DFT results

Crystal & System & Theory & Remark & Binding-energy shift of the As 3d photoemission peak from its position in the defect-free material [eV] & Initial-state component of the arsenic 3d XPS chemical shift, referenced to the defect-free host [eV] & Final-state term of the As 3d CLS (referenced to the defect-free bulk) [eV] \\
\hline
zinc-blende GaAs & V$_\text{As}$–Mg$_\text{Ga}$ center, charge +2, atom: As with 3 Ga at 2.42 to 2.45 Å and 1 Mg at 2.49 Å, 2.5 Å from the defect & r²SCAN ΔSCF & such values missed their lab check; one k-point can split like atoms by about 0.3 eV & 0.02 & -0.06 & 0.08 \\